Simulation summary

DFT-r2SCAN gives a-Hf$_{0.44}$Al$_{0.32}$Si$_{0.24}$O$_{1.84}$ (remark: a learned potential made the glass) a low-frequency dielectric constant of 10.823.